First-principles data

the product complex of the gas-phase ligand exchange InCl3 + SiH2I2 → InCl2I + SiH2ClI, singlet | r2SCAN-D4//ωB97X-D3(BJ) (remark: not checked against measurements) | enthalpy at 298 K with respect to the infinitely separated reactants -76.8 kJ mol⁻¹
β-Si$_3$N$_4$(0001) slab terminated by 6.0 NH$_2$ and 6.0 NH per square nanometer of surface, Zr atom (in a molecule with no bond to the surface; bonded to 3 N and 5 C) of intact adsorbed ZrCp(NMe2)3, θ = 0.67 nm⁻² | r2SCAN+rVV10 | bond distance R(Zr–N) 2.07 angstrom | shortest Zr–C bond length 2.58 angstrom | largest bond length d(Zr–C) 2.59 angstrom | vertical offset Δz from the highest non-H atom of the pre-adsorption surface 3.8 angstrom
the reactant complex of the gas-phase protolysis Ir(MeCp)(chd) + HBr → Ir(chd)Br + MeCpH, singlet; MeCpH: 1-methylcyclopentadiene, chd: 1,3-cyclohexadiene | ωB97X-D3(BJ) | distance between the Ir and C atoms whose bond is broken in the reaction 2.18 angstrom | bond order (Mayer) of the Ir–C bond broken on going from reactants to products 2.09 | distance between the H and Br atoms whose bond is broken in the reaction 1.45 angstrom | bond order (Mayer) of the H–Br bond broken on going from reactants to products 0.89 | Ir-Br internuclear distance for the bond formed in going from reactants to products 3.95 angstrom | iridium-bromine bond order from Mayer analysis for the bond that the reaction forms 0.03
reaction SiHCl$_3$* → SiHCl$_2$* + Cl* on Si-terminated MnP-type RhSi(011) (axes b < a < c) precovered with 20.2 Rh per nm², surface cell area 1.58 nm² | r2SCAN+rVV10//rev-vdW-DF2 (remark: the same calculation in rev-vdW-DF2 missed its lab check on clean surfaces' barriers; the saddle is mainly another motion than the bond's breaking) | activation energy of the reverse reaction from the separately adsorbed products 3.16 eV | transition-state level on the energy profile, with the gas-phase reactant as zero -0.96 eV
amorphous phase of Nb$_2$O$_5$, reaction Nb-O + NH3 → Nb-NH2 + H-O of one molecule with one Nb-O bond, single typical site: bond length 2.01 Å, Nb under attack with 5 O neighbors, departing O with 3 Nb neighbors and angles to the bond of 105° and 124° | rev-vdW-DF2 on r2SCAN+rVV10 geometries (remark: the same calculation in r2SCAN+rVV10 missed its lab check on reaction energies; a learned potential made the glass; other bonds change too; the search is unsure in glasses with a metal) | energy of reaction from the separated gas molecule and glass, negative when energetically favored 0.45 eV
germanium, defect pair of substitutional C and the O interstitial (C$_{Ge}$–O$_{i}$), at the measured lattice, charge 0, Cs symmetry, atom: the defect's O, with 2 Ge as neighbours | r2SCAN | ∠(Ge–O–Ge) 140 deg
NH$_2$* → NH* + H* on the Si-terminated Mo$_5$Si$_3$(110) surface | harmonic transition-state theory on RPBE//rev-vdW-DF2 | base-10 logarithm of the forward reaction rate constant in s⁻¹ at 200 °C -1.0 | base-10 logarithm of the forward reaction rate constant in s⁻¹ at 300 °C 1.5 | base-10 logarithm of the forward reaction rate constant in s⁻¹ at 400 °C 3.2 | log10 of the reverse rate constant in s⁻¹ at 300 °C, per site at unit coverages -0.1
monoclinic zirconium(IV) oxide [P2$_1$/c], defect pair of Al substituting for Zr and Ta substituting for Zr (AlZr–TaZr), charge +1, spin 1/2, about C1 symmetry, nucleus: Zr with 7 O at 2.04 to 2.31 Å, 2.31 Å from the atom with the most spin | HSE06 (remark: a lower, rearranged state exists; the isotropic part lacks core polarization) | axial hyperfine parameter b of ⁹¹Zr (defined by A∥ = a + 2b) 0.61 MHz
scandium trialuminide [Pm-3m], Cd substituting for Al (CdAl), element-rich limits at μ$_i$ = μ$_i$(pure element) or where a vacancy formation energy reaches zero, other compounds neglected | PBEsol on r2SCAN geometries (remark: not checked against measurements) | solution energy of Cd under Al-rich conditions, relative to bulk Cd 0.34 eV | solution energy of Cd under Sc-rich conditions, relative to bulk Cd -0.29 eV
GaN(10-10), with one F on each top Ga and one H on each top N, Cl atom (in Cl2MoO2; bonded to Mo; one of 2 alike) of reacted MoO2Cl2 (turned into Cl2FMoO2 (with F from the slab, on F and Ga)), coverage 1.01 per nm² | r2SCAN+rVV10 (remark: other products may be lower) | bond distance R(Cl–Mo) 2.36 angstrom | vertical offset Δz from the highest non-H atom of the pre-adsorption surface 1.4 angstrom
the reaction Mo(PhEt)2* → Mo(cyclo[C(CHCH3)CHCHCHCHCH])(PhEt)* + H* on Mo(110) precovered with 4.6 NH per nm², 1.75 nm² cell, PhEt: ethylbenzene | RPBE//rev-vdW-DF2 (remark: the barrier may be far too high, as the path may not begin at the reactant's lowest pose; the reactant is unbound in this method, so this means little) | transition-state energy relative to the adsorbed reactant 0.47 eV
amorphous Ga-Zn oxide (Ga:Zn = 1:1), O atom (bonded to 2 Ga and 1 Zn at 1.83 to 1.95 Å) (the lower in coupling of 2 such), defect-free, quenched sample 3 | LAK on r2SCAN geometries (remark: such values missed their lab check; a learned potential made the glass) | oxygen-17 quadrupolar coupling C_Q 3.69 MHz
amorphous In-Ga-Zn oxide (In:Ga:Zn = 5:1:3), In atom (bonded to 5 O; 3.71 Å from the defect) at an O vacancy holding one H (charge -1; as H on metal; the missing O was bonded to 2 In and 2 Zn; nearest metals In at 1.6 Å, In at 2.0 Å, Zn at 2.1 Å, Zn at 3.2 Å and Zn at 3.5 Å) | HSE06 on r2SCAN geometries (remark: such values missed their lab check, which had only other elements; a learned potential made the glass; metals trap two of the electrons, and in HSE06 such forms are almost never as stable as charge +1; the sign means little, as η is near 1) | ¹¹⁵In quadrupolar coupling constant C_Q 90 MHz
non-crystalline InGaZnO$_4$ formed by cooling at 3 kelvin per picosecond, O atom (neighbours Ga at 1.88 Å (which has 4 O), Zn at 1.93 Å (4 O), Zn at 2.08 Å (4 O), Zn at 2.11 Å (4 O); 2.5 Å from the defect) at an O vacancy (charge +2; the missing O was bonded to 1 In, 1 Ga and 2 Zn; nearest metals Zn at 2.1 Å, In at 2.2 Å, Zn at 2.3 Å, Ga at 2.6 Å and Ga at 3.6 Å) | LAK with a full core hole on r2SCAN geometries (remark: such values missed their lab check; a learned potential made the glass; includes a lasting rearrangement of the glass) | O K-edge NEXAFS onset shift referenced to the same atom without the defect -0.17 eV | O K-edge XANES centroid shift (same atom, with defect minus without) -0.06 eV
amorphous organosilicate dielectric (SiCOH) containing one -CH3 group per silicon atom (simulated as Si$_{22}$C$_{22}$O$_{33}$H$_{66}$), reaction Si-CH3 + H2S → Si-SH + CH4 of one molecule with one Si-CH3 bond, at one 1.85 Å bond picked for a low product, with the attacked Si bonded to 2 O and 2 C, and the leaving C to 3 H and 1 Si at angles of 111°, 111° and 112° to the bond, with the molecule beside it, before it reacts | r2SCAN+rVV10 (remark: the glass is a bond-switching model) | q$_{Bader}$(attacked Si) 3.04 e | q$_{Bader}$(leaving C) -0.75 e | q$_{Bader}$(S of the molecule) 0.00 e | Bader charge of the transferred hydrogen 0.00 e
the product complex of the gas-phase ligand exchange Rh(Me-amd)(CO)2 + Al(CH3)3 → Rh(CH3)(CO)2 + Al(Me-amd)(CH3)2, singlet; Me-amd: N,N'-dimethylacetamidinate | ωB97X-D3(BJ) | distance between the Rh and N atoms whose bond is broken in the reaction 2.08 angstrom | bond order (Mayer) of the Rh–N bond broken on going from reactants to products 0.40 | distance between the Al and C atoms whose bond is broken in the reaction 3.05 angstrom | bond order (Mayer) of the Al–C bond broken on going from reactants to products 0.05 | Rh-C internuclear distance for the bond formed in going from reactants to products 2.08 angstrom | rhodium-carbon bond order from Mayer analysis for the bond that the reaction forms 0.95
clean TiN(100) slab, Si atom (in C4H13N2Si; bonded to H and 2 N, and to Ti of the surface) of the adsorbed product of the step SiH(NMe2)3 → SiH(NMe2)2* + NMe2*, θ = 0.86 nm⁻² | r2SCAN ΔSCF on r2SCAN+rVV10 geometries (remark: its lab check passed, but had no case like this; the program warned about the relaxation's electronic state; the product may have lower forms; the hole is probably overscreened in this small cell) | Si 2p3/2 BE (vs. E$_F$, one-point calibration to experiment) 100.27 eV
In adatom at a close-packed Nb(110) step | transition-state theory on RPBE with PBEsol's prefactor (remark: the same calculation in r2SCAN+rVV10 missed its lab check on barriers; the slab's magnetism may be an artefact) | Γ$_{hop}$ per path for step descent at 25 °C 18000 s⁻¹ | Γ$_{hop}$ per path for step descent at 100 °C 730000 s⁻¹ | Γ$_{hop}$ per path for step descent at 250 °C 5e+07 s⁻¹ | Γ$_{hop}$ per path for step descent at 400 °C 5.1e+08 s⁻¹
monoclinic hafnium(IV) oxide [P2$_1$/c], Cr substituting for Hf (CrHf), q=-1, 3 unpaired e⁻, no carrier–phonon scattering, n$_{def}$ = 1×10²⁰ cm⁻³, a<b<c | HSE06 (partly with r2SCAN force constants) + T-matrix and Boltzmann transport (remark: the same calculation in r2SCAN missed its lab check on dopants that give free carriers; the defect's scattering is probably a little low; leaves out scattering by the defect's spin or reorientation; the host's anharmonic force constants fit less well than usual) | κ$_{ph}$ (∥ a, 300 K) 12.2 W/(m K) | κ$_L$ along b at 300 K 13.0 W/(m K) | lattice thermal conductivity κ$_L$ along c* at 300 K 10.4 W/(m K)
aluminium nitride, Na substituting for Al (NaAl), charge 0, spin 1, about Cs symmetry, nucleus: Al with 4 N at 1.87 to 1.91 Å, 1.91 Å from the atom with the most spin, mean of 2 alike | PBEsol on HSE06 geometries | ²⁷Al quadrupolar coupling constant 5.14 MHz | local spin population from Voronoi analysis 0.002 electrons
O substituting for N near the Si$_3$N$_4$/GaN interfaces on both polar faces, 3.9 Å inside GaN from interface 1, Si$_3$N$_4$/GaN on the (0001) Ga face | HISS (remark: one site in one model; shallow levels aren't counted) | defect charge q stable over the whole GaN bandgap 1 e
α-cristobalite SiO$_2$(101) slab with 4.9 single Si–OH groups per square nanometer of surface, reaction Si-O-H* + SiCl4 → Si-O-SiCl3* + HCl (next cycle's ligand exchange; following O-H* + SiCl4 → O-SiCl3* + HCl and then O-SiCl3* + H2O → O-SiCl2(OH)* + HCl and then O-SiCl2(OH)* + H2O → O-SiCl(OH)2* + HCl and then O-SiCl(OH)2* + H2O → O-Si(OH)3* + HCl; the grafted Si is bonded to one O of the surface), 1.63 nm² supercell | HSE06-D3(BJ)//r2SCAN+rVV10 with a ωB97M-V cluster correction (remark: not checked against measurements) | adsorption energy E$_{ads}$ of the reactant (negative = exothermic) -0.51 eV | E$_{rxn}$ (non-interacting reactants to non-interacting products) -0.28 eV | E(adsorbed products before desorption) − E(separated reactants) -0.63 eV | E$_{des}$ of the gas-phase product 0.35 eV
Ge-H cleavage, Ge(SiH$_3$)$_3$-H cluster for SiGe, water assisted by NH$_3$, aqueous, 3 additional explicit water molecules, 1 M etchant, direct pathway without adduct formation | r2SCAN-D4/SMD//B3LYP-D4 (remark: this method missed its lab check) | free energy of the pre-reaction complex with respect to the isolated reactants at 25 °C 26.3 kJ mol⁻¹ | transition-state Gibbs energy with respect to the separated reactants at 25 °C (Ge-O bond forming, Ge-H bond breaking, hydrogen transfer) 126.3 kJ mol⁻¹ | G$_{rel}$ of the product complex (25 °C, reference: infinitely separated reactants) 29.8 kJ mol⁻¹
amorphous In-Ga-Zn oxide (In:Ga:Zn = 3:1:1), O vacancy with one H 2.9 Å away (charge 0; as H on metal; the missing O was bonded to 2 In, 1 Ga and 1 Zn; the metals nearest to the vacant site are Ga at 1.6 Å, In at 2.2 Å, In at 2.3 Å, Zn at 2.4 Å and Ga at 3.2 Å) | LAK on r2SCAN geometries (remark: not checked against measurements; a learned potential made the glass; the structure isn't a minimum in HSE06; it may ionize in a larger cell; this form is never the stable one in HSE06) | overall ESR hyperfine broadening from In, Ga and H nuclei (standard deviation σ) 106.2 mT | standard deviation of the complete electron paramagnetic resonance line shape from hyperfine coupling to all indium, gallium and hydrogen nuclei but the single largest contributor 9.1 mT | spin participation number divided by the number of atoms in the cell (N ≈ 170) 0.032
HfSiO4 [I41/amd], N on O's site next to N on O's site, charge +1, spin 1/2, about C1 symmetry, nucleus: O with 1 Si at 1.62 Å and 2 Hf at 2.07 to 2.40 Å, 2.62 Å from the atom with the most spin | HSE06 (remark: a lower, rearranged state exists) | isotropic ¹⁷O HFCC 1.16 MHz | anisotropic part b of the ¹⁷O hyperfine interaction (A∥ = a$_{iso}$ + 2b) -5.06 MHz | ¹⁷O quadrupolar coupling constant C$_Q$ -3.10 MHz | asymmetry parameter of the electric-field-gradient (EFG) tensor 0.88 | local spin population from Voronoi analysis 0.028 electrons | p contribution to the site's PAW-sphere spin magnetisation 0.022 electrons
a single Mo adatom on Ag(111) under 1.5% of biaxial tension | r2SCAN+rVV10 | closest Ag separation at the energetically most favourable adsorption site 2.83 angstrom | vertical distance above the outermost atom of the clean surface, at the minimum-energy site 2.21 angstrom | Bader charge q in the most favorable site 0.36 e | magnitude of the Hirshfeld atomic spin population N↑ − N↓ of the adatom at the minimum-energy site 4.67 μB | E$_{hcp}$ − E$_{fcc}$ 0.010 eV
amorphous In-Ga mixed oxide with a molar In-to-Ga ratio of 1:2, In atom (bonded to 6 O; 3.19 Å from the defect) at an O vacancy holding two H (charge +2; as one H on metal and a hydroxyl; the missing O was bonded to 1 In and 2 Ga; nearest metals Ga at 1.9 Å, In at 2.2 Å, Ga at 2.5 Å, Ga at 2.8 Å and Ga at 3.6 Å) | HSE06 on r2SCAN geometries (remark: such values missed their lab check, which had only other elements; a learned potential made the glass) | ¹¹⁵In quadrupolar coupling constant C_Q -268 MHz
SiH3CH3 adsorbed on Ni/Si-terminated NiSi(111) precovered with 5.2 CH3 per nm², 1.16 nm² cell | optB88-vdW//rev-vdW-DF2 (remark: the same calculation in rev-vdW-DF2 missed its lab check on clean surfaces) | adsorption energy ΔE$_{ads}$ (exothermic negative) -0.36 eV | shift in adsorption energy vs. the clean surface (positive if weaker) 0.05 eV
magnesium monoxide, defect pair of Ti substituting for Mg and the H interstitial (Ti$_{Mg}$–H$_{i}$), charge -1, spin 1, about C3v symmetry, nucleus: O with 6 Mg at 2.09 to 2.12 Å, 3.61 Å from the atom with the most spin, mean of 3 alike | HSE06 | ¹⁷O principal hyperfine coupling constant (smallest in magnitude) 0.03 MHz | oxygen-17 hyperfine interaction tensor eigenvalue with the middle absolute value 0.07 MHz | ¹⁷O A-tensor eigenvalue of largest magnitude -0.87 MHz | core-polarisation term of the isotropic ¹⁷O HFCC 0.07 MHz
α-aluminum(III) oxide [R-3c], defect pair of N substituting for O and Zr substituting for Al (NO–ZrAl), net charge 0 e | r2SCAN (remark: such values missed their lab check) | initial-state O 1s core-level binding energy shift relative to the pristine crystal for an atom 3.1 Å from the defect center -0.04 eV | initial-state O 1s core-level binding energy shift relative to the pristine crystal for an atom 3.3 Å from the defect center -0.31 eV | initial-state O 1s core-level binding energy shift relative to the pristine crystal for an atom 3.4 Å from the defect center -0.20 eV | initial-state O 1s core-level binding energy shift relative to the pristine crystal for an atom 3.5 Å from the defect center -0.07 eV | initial-state O 1s core-level binding energy shift relative to the pristine crystal for an atom 3.6 Å from the defect center 0.18 eV
BiSbTe3 [P2/m], Cu on Sb's site, an ordered alloy | r2SCAN+rVV10 with HSE06 band edges + a hydrogenic model with r2SCAN's band mass (remark: an unsure finite-size correction; spin-orbit coupling matters here, and is left out; less sure for a partly filled d or f shell; this method missed its lab check) | acceptor level (0/1−) below E$_c$ 0.60 eV | double acceptor level (1−/2−) above E$_v$ 0.00 eV | double acceptor level (1−/2−) below E$_c$ 0.60 eV
hydrogen-passivated Si$_{0.5}$Ge$_{0.5}$(100)-2×1 surface with a single H bonded to every dimer atom, etch step (*Ge)(*Si)(*SiH)GeH + HF(g) → (*Ge)(*Si)GeHF + *SiH2 (HF breaking the Ge-Si dimer bond), Ge centre, starting bond lengths Ge–H 1.54 Å, Ge–Si 2.40 Å, Ge–Si 2.46 Å, Ge–Ge 2.44 Å, 2.46 Å bond cleaved, surface area per cell 1.22 nm² | rev-vdW-DF2//r2SCAN+rVV10 (remark: not checked against measurements; one random arrangement of the alloy) | adsorption energy E$_{ads}$ before reaction (negative = exothermic) -0.20 eV | product energy relative to the separated reactants -0.43 eV